According to LAK ΔSCF on r2SCAN geometries, a Ga atom (neighbours O at 1.85, 1.87 and 1.92 Å; H at 1.60 Å; nearest metal Ga at 2.80 Å; 1.6 Å from the defect) at an O vacancy holding one H (charge -1; as H on metal; the missing O was bonded to 3 Ga; nearest metals Ga at 1.5 Å, Ga at 1.5 Å, Ga at 1.8 Å, Ga at 3.3 Å and Ga at 3.5 Å) in a-GaZnO (Ga:Zn = 5:1) (remark: not checked against measurements; a learned potential made the glass; metals trap two of the electrons; without the cell's charged background, about 0.2 eV higher per unit of positive charge) has a gallium 2p core-level binding energy minus its mean value in the film without defects of -0.38 eV.